Computed values

Within LDA, a neutral F vacancy (V_F) (next to 2 Co) in Na2FeCoF6 [C2/m, no. 12] (30 atoms per supercell) (remark: doubtful: the result may have an error that comes from the set-up or the analysis) is found to have an average outward displacement of the defect's nearest neighbors of -0.224 angstrom. Within PBEsol, a neutral Ti vacancy (V_Ti) in anatase TiO2 [I41/amd, no. 141] (30 atoms per supercell) is found to have a total spin magnetic moment of the cell of 4 μ_B and a maximum local spin moment of 0.457 μ_B. Zr4PtPd3Ge4 [Pm, no. 6] was studied in PBE, where its density equals 9.313 g cm⁻³, its average nearest-neighbour interatomic distance equals 2.635 angstrom, its a equals 6.722 angstrom, its b lattice parameter equals 3.991 angstrom, its cell length c equals 7.775 angstrom and its lattice parameter β (conventional cell) equals 90.19 deg. Within LDA, the (010) surface of Pd2SiGe [Pmc21] (12.3 Å film) is found to have an E_vac − E_F of 4.49 eV. The (110) surface of BN [F-43m] (16.6 Å film) was studied in PBEsol, where its electron affinity equals 4.30 eV. In experiments on BN (cubic, F-43m), the electron affinity is -0.3 eV. ordered LiTa0.5Nb0.5O3 [R3, no. 146] was studied in PBEsol, where its cell volume per atom equals 10.6 Å3/atom. Within LDA, a 2D slab of ZrSSe [P-3m1, no. 164] (1L nanosheet) is found to have a cleavage energy E_cl of 0.22 J/m^2. Within PBEsol, the (010) surface plane of ordered In0.6Al0.2Ga0.2As [Cm, no. 8] (6.3 Å thick film) is found to have a surface energy γ of 0.65 J/m^2. The (110) surface plane of Ru [Fm-3m, no. 225] (9.3 Å thick film) was studied in optB86b-vdW, where its calculated band gap E_g equals 0.00 eV. In experiments on bulk Ru (hexagonal, P63/mmc), the band gap is 0 eV (a metal, no gap). Within r2SCAN, a neutral N vacancy (V_N) (site 3 of 6) in ordered W0.375Mo0.625N [Cm, no. 8] (32 atoms per supercell, pure elements as reference) is found to have an E_form of 2.17 eV. A film with its surfaces parallel to the (111) planes of Nb (thickness t ≈ 10 Å) was studied in revPBE, where its electronic DOS in a window of about ±0.2 eV centered on the Fermi energy equals 1.325 states/eV per atom. A 2D slab of ordered W0.5Mo0.5SSe [Cm, no. 8] (thickness of 2 layers) was studied in LDA, where its hole effective mass (harmonic mean over directions) equals 1.373 m_e.